CdAs2 (P-3m1), (12-31) surface
functional: r2SCAN+D4
remark: perhaps lowered by a distortion
E_surf: 0.4 J/m²

Na4SnGe2S6 (C2), (110) surface
functional: r²SCAN
E_surf: 0.3 J/m²

tetragonal BeZn₄S₅ (I-4), (120) facet
functional: r²SCAN
E_surf: 0.6 J/m²

cubic Ag₃KS₂ (Fd-3m), (311) facet
functional: r2SCAN+rVV10
E_surf: 0.5 J/m²

tetragonal UCa₃N₄ (I4/mmm), (100) facet
functional: r²SCAN
E_surf: 0.8 J/m²

trigonal SnFe₅ (P-3m1), (0001) facet
functional: r2SCAN+rVV10
E_surf: 1.9 J/m²

4Hb-TaS₂, (0001) facet
functional: r2SCAN+rVV10
E_surf: 0.2 J/m²

orthorhombic NiMgGe (Pnma), (301) facet, ISPIN = 1
functional: r²SCAN
E_surf: 1.3 J/m²

B₂O₃-II, (100) facet
functional: r²SCAN
E_surf: 0.8 J/m²
experiment: B2O3 (phase not stated): mean surface energy 0.096 J/m² (solid)

cubic MoCs₃F₆ (Fm-3m), (331) facet
functional: r2SCAN+U
remark: perhaps lowered by a distortion
E_surf: 0.3 J/m²

orthorhombic ordered Ba₀.₅Ca₀.₅Sn (Cmcm), (021) facet
functional: r²SCAN
E_surf: 0.4 J/m²

orthorhombic CuZr₂Si₄ (Cmcm), (150) facet
functional: r²SCAN
E_surf: 1.8 J/m²

Hf3TaRu4 (P4/mmm), (111) surface
functional: r²SCAN
E_surf: 2.5 J/m²

cubic PrSr₂SbO₆ (Fm-3m), (210) facet
functional: r²SCAN
E_surf: 1.0 J/m²

orthorhombic VLi₃O₄ (Pmn2₁), (110) facet
functional: r2SCAN+rVV10
E_surf: 0.7 J/m²

hexagonal MnNbGe (P-62m), (10-10) facet
functional: r²SCAN
E_surf: 2.0 J/m²

HfVMo (Imma), (110) surface
functional: r²SCAN
E_surf: 2.7 J/m²

hcp Gd (P6₃/mmc), (0001) facet
functional: r²SCAN
E_surf: 0.9 J/m²

rhombohedral Zr₄CN₃ (R-3m), (01-15) facet
functional: r²SCAN
E_surf: 1.9 J/m²

tetragonal ordered Mg₀.₂₅Hg₀.₂₅Cd₀.₅Se (I-42m), (102) facet
functional: r2SCAN+rVV10
E_surf: 0.5 J/m²

Li3SbO4 (P2/c), (100) surface
functional: r2SCAN+rVV10
E_surf: 1.0 J/m²

CsCl-type AuSc, (211) facet
functional: r2SCAN+rVV10
E_surf: 1.5 J/m²

rhombohedral SnMo₃Nb₃Ge (R3), (02-21) facet
functional: r²SCAN
E_surf: 2.5 J/m²

tetragonal Al₂SiTe (I-42d), (100) facet
functional: r²SCAN
E_surf: 0.8 J/m²

LiCrSi2O6 (C2/c), (22-1) surface
functional: r2SCAN+U
E_surf: 1.4 J/m²

CuAu-I Ga₀.₅Al₀.₅As, (001) facet
functional: r²SCAN
E_surf: 0.9 J/m²

orthorhombic TiAlCsO₄ (Imm2), (011) facet
functional: r²SCAN
remark: perhaps lowered by a distortion
E_surf: 0.8 J/m²

YFe5B2 (P4/mmm), (112) surface
functional: r²SCAN
E_surf: 1.1 J/m²

monoclinic In₅Te₆ (C2/m), (010) facet
functional: r2SCAN+rVV10
E_surf: 0.4 J/m²

zircon (ZrSiO₄), (100) facet
functional: r²SCAN
E_surf: 1.1 J/m²

Ag2CdSiTe4 (I-42m), (101) surface
functional: r²SCAN
E_surf: 0.3 J/m²

ZrTa3N4 (Pm-3m), (310) surface
functional: PBEsol
remark: perhaps lowered by a distortion
E_surf: 1.8 J/m²